CrMoF6 in R-3, no. 148 by r2SCAN+U shifted to the HSE06 gap -> refractive index perpendicular to the c axis at 589 nm 1.66, index of refraction along c at a wavelength of 589 nm 1.68
AgOsF6 in R-3, no. 148 by r2SCAN shifted to the HSE06 gap -> refractive index perpendicular to the c axis at 589 nm 1.81, index of refraction along c at a wavelength of 589 nm 1.88